DFT results

RPBE ΔSCF on r2SCAN+rVV10 geometries run on bare (001) surface of C54-TiSi₂, N atom (bonded to 3 Si) of intact adsorbed trisilylamine, coverage 0.64 per nm² (remark: not checked against measurements; the thin slab distorts; the surface is metastable, as it has a lower form; at best metastable, as a reacted form is lower; a bond of the surface opens) finished: N 1s binding energy shift relative to N bonded to 3 Si in gas-phase SiH₃(NSi₂H₆), with the work function of the adsorbate-free surface added = -2.24 eV